| crystal | space group | functional | result |
|---|---|---|---|
| WCoP2 | P63/mmc | r²SCAN | unscreened free-electron (Drude) plasma energy 4.44 eV; minimum unscreened ħω_p over polarizations 4.03 eV; ħω of the lowest plasmon 23.37 eV; interband absorption onset energy 0.70 eV; solar absorptance of an opaque sample 50 %; luminous transmittance of a 10 nm thick film 27 % |
| tetragonal Zr2Ru5InSi2 | P4/mbm, #127 | r²SCAN | unscreened free-electron (Drude) plasma energy 2.28 eV; minimum unscreened ħω_p over polarizations 1.42 eV; ħω of the lowest plasmon 20.25 eV; solar absorptance of an opaque sample 49 %; luminous transmittance of a 10 nm thick film 18 %; hyperbolic window width 0.00 eV |
| tetragonal Y3ScMg12 | P4/mmm, #123 | r²SCAN | unscreened free-electron (Drude) plasma energy 4.43 eV; ħω of the lowest plasmon 11.29 eV; plasmonic figure of merit −ε′/ε″ at 633 nm 0.53; solar absorptance of an opaque sample 35 %; luminous transmittance of a 10 nm thick film 40 %; hyperbolic window width 0.00 eV |
| monoclinic Hf2ZnSi | P21/m, #11 | r²SCAN | unscreened free-electron (Drude) plasma energy 4.14 eV; minimum unscreened ħω_p over polarizations 2.70 eV; ħω of the lowest plasmon 17.55 eV; solar absorptance of an opaque sample 49 %; luminous transmittance of a 10 nm thick film 32 %; hyperbolic window width 0.00 eV |
| hexagonal Sr3PdIn3Sn2 | P-62m, #189 | r²SCAN | unscreened free-electron (Drude) plasma energy 3.25 eV; minimum unscreened ħω_p over polarizations 3.04 eV; ħω of the lowest plasmon 11.53 eV; plasmonic figure of merit −ε′/ε″ at 633 nm 0.32; solar absorptance of an opaque sample 44 %; luminous transmittance of a 10 nm thick film 26 % |
| MnFeZnN | R3m | r²SCAN | unscreened free-electron (Drude) plasma energy 2.81 eV; ħω of the lowest plasmon 12.23 eV; plasmonic figure of merit −ε′/ε″ at 633 nm 0.02; solar absorptance of an opaque sample 44 %; luminous transmittance of a 10 nm thick film 27 %; mean imaginary dielectric constant ε₂ due to interband transitions at wavelengths of 800 to 2500 nm 39 |
| orthorhombic TiAuB | Cmcm, #63 | r²SCAN | unscreened free-electron (Drude) plasma energy 4.38 eV; minimum unscreened ħω_p over polarizations 2.50 eV; ħω of the lowest plasmon 16.36 eV; solar absorptance of an opaque sample 46 %; luminous transmittance of a 10 nm thick film 24 %; hyperbolic window width 0.00 eV |
| CaMg2Rh2 | P4/mbm | r²SCAN | unscreened free-electron (Drude) plasma energy 4.25 eV; minimum unscreened ħω_p over polarizations 3.69 eV; ħω of the lowest plasmon 10.03 eV; plasmonic figure of merit −ε′/ε″ at 633 nm 0.34; solar absorptance of an opaque sample 39 %; luminous transmittance of a 10 nm thick film 34 % |
| tetragonal ScMg4Pd5 | P4/mmm, #123 | r²SCAN | unscreened free-electron (Drude) plasma energy 5.85 eV; minimum unscreened ħω_p over polarizations 5.12 eV; ħω of the lowest plasmon 13.09 eV; plasmonic figure of merit −ε′/ε″ at 633 nm 0.83; solar absorptance of an opaque sample 29 %; luminous transmittance of a 10 nm thick film 39 % |
| tetragonal Y2Pd3GaGe4 | P-4m2, #115 | r²SCAN | unscreened free-electron (Drude) plasma energy 4.08 eV; minimum unscreened ħω_p over polarizations 2.32 eV; ħω of the lowest plasmon 15.23 eV; solar absorptance of an opaque sample 44 %; luminous transmittance of a 10 nm thick film 25 %; hyperbolic window width 0.00 eV |
| monoclinic Zr2Sn3 | C2/m, #12 | r²SCAN | unscreened free-electron (Drude) plasma energy 3.14 eV; minimum unscreened ħω_p over polarizations 2.54 eV; ħω of the lowest plasmon 15.33 eV; solar absorptance of an opaque sample 42 %; luminous transmittance of a 10 nm thick film 16 %; hyperbolic window width 0.00 eV |
| triclinic PtAu2In4 | P-1, #2 | r²SCAN | unscreened free-electron (Drude) plasma energy 6.34 eV; minimum unscreened ħω_p over polarizations 5.28 eV; ħω of the lowest plasmon 10.03 eV; plasmonic figure of merit −ε′/ε″ at 633 nm 0.56; solar absorptance of an opaque sample 27 %; luminous transmittance of a 10 nm thick film 21 % |
| MgRh2Zn3 | P21/m | r²SCAN | unscreened free-electron (Drude) plasma energy 4.25 eV; minimum unscreened ħω_p over polarizations 3.33 eV; ħω of the lowest plasmon 15.42 eV; plasmonic figure of merit −ε′/ε″ at 633 nm 0.25; solar absorptance of an opaque sample 42 %; luminous transmittance of a 10 nm thick film 27 % |
| orthorhombic Ti3CO2 | Fddd, #70 | r²SCAN | unscreened free-electron (Drude) plasma energy 3.09 eV; minimum unscreened ħω_p over polarizations 2.44 eV; ħω of the lowest plasmon 11.50 eV; plasmonic figure of merit −ε′/ε″ at 633 nm 0.89; solar absorptance of an opaque sample 33 %; luminous transmittance of a 10 nm thick film 37 % |
| tetragonal TiPt6In | P4/mmm, #123 | r²SCAN | unscreened free-electron (Drude) plasma energy 3.39 eV; solar absorptance of an opaque sample 38 %; luminous transmittance of a 10 nm thick film 9 %; hyperbolic window width 0.00 eV; mean imaginary dielectric constant ε₂ due to interband transitions at wavelengths of 800 to 2500 nm 37 |
| Cu2MgSbSe4 | I-42m | r2SCAN+rVV10 | unscreened free-electron (Drude) plasma energy 1.82 eV; minimum unscreened ħω_p over polarizations 1.24 eV; ħω of the lowest plasmon 16.02 eV; interband absorption onset energy 0.47 eV; solar absorptance of an opaque sample 71 %; luminous transmittance of a 10 nm thick film 48 % |
| hexagonal Sc2CuAl3 | P63/mmc, #194 | r²SCAN | unscreened free-electron (Drude) plasma energy 3.62 eV; minimum unscreened ħω_p over polarizations 3.50 eV; ħω of the lowest plasmon 15.14 eV; plasmonic figure of merit −ε′/ε″ at 633 nm 0.12; solar absorptance of an opaque sample 41 %; luminous transmittance of a 10 nm thick film 24 % |
| tetragonal Ti2MnAu | P4/mmm, #123 | r²SCAN | unscreened free-electron (Drude) plasma energy 4.07 eV; minimum unscreened ħω_p over polarizations 2.32 eV; ħω of the lowest plasmon 12.80 eV; plasmonic figure of merit −ε′/ε″ at 633 nm 0.18; solar absorptance of an opaque sample 41 %; luminous transmittance of a 10 nm thick film 30 % |
| tetragonal LaPd4Se2 | P42/mnm, #136 | r²SCAN | unscreened free-electron (Drude) plasma energy 2.68 eV; minimum unscreened ħω_p over polarizations 1.85 eV; ħω of the lowest plasmon 12.67 eV; solar absorptance of an opaque sample 50 %; luminous transmittance of a 10 nm thick film 28 %; hyperbolic window width 0.00 eV |
| tetragonal Pt7AuBi2Sb2 | I4/mmm, #139 | r²SCAN | unscreened free-electron (Drude) plasma energy 4.49 eV; minimum unscreened ħω_p over polarizations 2.56 eV; ħω of the lowest plasmon 13.60 eV; plasmonic figure of merit −ε′/ε″ at 633 nm 0.70; solar absorptance of an opaque sample 31 %; luminous transmittance of a 10 nm thick film 26 % |
| monoclinic Mg4Pd2In3 | C2/m, #12 | r²SCAN | unscreened free-electron (Drude) plasma energy 5.34 eV; minimum unscreened ħω_p over polarizations 4.54 eV; ħω of the lowest plasmon 12.14 eV; plasmonic figure of merit −ε′/ε″ at 633 nm 0.62; solar absorptance of an opaque sample 30 %; luminous transmittance of a 10 nm thick film 23 % |
| tetragonal Hf2PdPt9 | P4/mmm, #123 | r²SCAN | unscreened free-electron (Drude) plasma energy 4.12 eV; minimum unscreened ħω_p over polarizations 2.99 eV; solar absorptance of an opaque sample 39 %; luminous transmittance of a 10 nm thick film 14 %; hyperbolic window width 0.00 eV; mean imaginary dielectric constant ε₂ due to interband transitions at wavelengths of 800 to 2500 nm 36 |
| monoclinic Sr3Ca2Pt2 | C2/m, #12 | r²SCAN | unscreened free-electron (Drude) plasma energy 2.17 eV; minimum unscreened ħω_p over polarizations 1.78 eV; ħω of the lowest plasmon 8.34 eV; plasmonic figure of merit −ε′/ε″ at 633 nm 0.77; solar absorptance of an opaque sample 41 %; luminous transmittance of a 10 nm thick film 50 % |
| tetragonal Sr2YPd4Ge3 | P-4m2, #115 | r²SCAN | unscreened free-electron (Drude) plasma energy 3.48 eV; minimum unscreened ħω_p over polarizations 2.37 eV; ħω of the lowest plasmon 12.99 eV; plasmonic figure of merit −ε′/ε″ at 633 nm 0.38; solar absorptance of an opaque sample 44 %; luminous transmittance of a 10 nm thick film 41 % |
| orthorhombic BaLaAgSi3 | Fmmm, #69 | r²SCAN | unscreened free-electron (Drude) plasma energy 2.37 eV; minimum unscreened ħω_p over polarizations 1.82 eV; ħω of the lowest plasmon 12.11 eV; solar absorptance of an opaque sample 56 %; luminous transmittance of a 10 nm thick film 26 %; hyperbolic window width 0.00 eV |
| monoclinic Ca2Ni2Ga3 | C2/m, #12 | r²SCAN | unscreened free-electron (Drude) plasma energy 4.12 eV; minimum unscreened ħω_p over polarizations 3.27 eV; ħω of the lowest plasmon 13.46 eV; plasmonic figure of merit −ε′/ε″ at 633 nm 0.03; solar absorptance of an opaque sample 43 %; luminous transmittance of a 10 nm thick film 29 % |
| triclinic Ag2GaTeSe4 | P1, #1 | r2SCAN+rVV10 | unscreened free-electron (Drude) plasma energy 1.76 eV; minimum unscreened ħω_p over polarizations 1.18 eV; ħω of the lowest plasmon 16.12 eV; interband absorption onset energy 0.35 eV; solar absorptance of an opaque sample 65 %; luminous transmittance of a 10 nm thick film 34 % |
| tetragonal YCu2Au4 | I4/mmm, #139 | r²SCAN | unscreened free-electron (Drude) plasma energy 4.97 eV; minimum unscreened ħω_p over polarizations 4.79 eV; plasmonic figure of merit −ε′/ε″ at 633 nm 0.68; solar absorptance of an opaque sample 32 %; luminous transmittance of a 10 nm thick film 30 %; hyperbolic window width 0.00 eV |
| tetragonal SrMgAgAu2 | I-4m2, #119 | r²SCAN | unscreened free-electron (Drude) plasma energy 5.34 eV; minimum unscreened ħω_p over polarizations 5.02 eV; ħω of the lowest plasmon 7.47 eV; plasmonic figure of merit −ε′/ε″ at 633 nm 0.94; solar absorptance of an opaque sample 28 %; luminous transmittance of a 10 nm thick film 37 % |
| Ta2NbW5 | I4/mmm | r²SCAN | unscreened free-electron (Drude) plasma energy 7.06 eV; minimum unscreened ħω_p over polarizations 6.62 eV; plasmonic figure of merit −ε′/ε″ at 633 nm 0.27; solar absorptance of an opaque sample 36 %; luminous transmittance of a 10 nm thick film 24 %; hyperbolic window width 0.00 eV |
| orthorhombic SrCa2Pt2 | Cmc21, #36 | r²SCAN | unscreened free-electron (Drude) plasma energy 1.55 eV; minimum unscreened ħω_p over polarizations 1.45 eV; ħω of the lowest plasmon 10.07 eV; plasmonic figure of merit −ε′/ε″ at 633 nm 0.15; solar absorptance of an opaque sample 50 %; luminous transmittance of a 10 nm thick film 44 % |
| tetragonal Mg4In4Ga | I4/mmm, #139 | r²SCAN | unscreened free-electron (Drude) plasma energy 7.40 eV; minimum unscreened ħω_p over polarizations 7.31 eV; ħω of the lowest plasmon 11.64 eV; plasmonic figure of merit −ε′/ε″ at 633 nm 1.5; solar absorptance of an opaque sample 14 %; luminous transmittance of a 10 nm thick film 12 % |